Calculated properties

Compound; Symmetry; Theory; Remark; Magnetization M [Bohr magnetons per atom]
KCo2As2 (potassium cobalt arsenide); I4/mmm, no. 139; r²SCAN; -; 0.00
Mg3TeSeS; Cc, no. 9; r²SCAN; -; 0.00
intermetallic ZrPd2Zn; Fm-3m, no. 225; r²SCAN; -; 0.00
AuBi2I (gold bismuth iodide); R-3m, no. 166; r²SCAN; -; 0.00
intermetallic YOs2; Fd-3m, no. 227; PBE; -; 0.00
LiLa2VO6 (lithium lanthanum vanadium oxide); C2, no. 5; r²SCAN; -; 0.00
TaMn2As2F3; Cm, no. 8; r2SCAN+rVV10; -; 0.00
ScMnC2 (scandium manganese carbide); P63/mmc, no. 194; r²SCAN; -; 0.00
MgNiGe (magnesium nickel germanide); F-43m, no. 216; r²SCAN; -; 0.00
intermetallic CoPt2Zn; I4/mmm, no. 139; PBE; -; 0.55
ErIr4B4; P42/nmc; PBE; 4f moments left out; 0.00
NaNO3; Fdd2, no. 43; r²SCAN; -; 0.00
CsB6 (cesium boride); Pm-3m, no. 221; PBE; -; 0.00
TlC4N3; R-3c, no. 167; r2SCAN+rVV10; -; 0.00
Y2ScH6; I4/mmm; r²SCAN; -; 0.00
NaFeO3; Pnma; PBE; -; 0.00
HfTi5Sb2; P-4m2; PBE; -; 0.00
CrCuSr2O3S; P4/nmm, no. 129; r²SCAN; -; 0.00
CsPt2O4 (cesium platinum oxide); I41/a, no. 88; PBEsol; -; 0.00
Cu2TiF6 (copper titanium fluoride); P-31m, no. 162; r2SCAN+U; -; 0.00
IrBa3Si3N3; P63/m, no. 176; r²SCAN; -; 0.00
FeSeS; P213, no. 198; r²SCAN; -; 0.00
β-FeSe; P4/nmm, no. 129; r2SCAN+rVV10; -; 0.00
H2Br4S; C2, no. 5; rev-vdW-DF2; -; 0.00
Li8U3N8 (lithium uranium nitride); I-4m2, no. 119; r²SCAN; -; 0.05
Rb2Mn(SO4)F3; P21/c; r2SCAN+U+rVV10; -; 0.00
intermetallic Y2Ga3; Immm, no. 71; PBE; -; 0.00
Rb2RhCl6 (rubidium rhodium chloride); Fm-3m, no. 225; r2SCAN+rVV10; -; 0.11
Nd2MgTe4 (neodymium magnesium telluride); Fd-3m, no. 227; PBE; 4f moments left out; 0.00
FeInO4H2; Cc, no. 9; r²SCAN; -; 0.00
CsCuMnF6; C2/c; r2SCAN+U; -; 0.00
DyPt2B; P6222; PBE; 4f moments left out; 0.00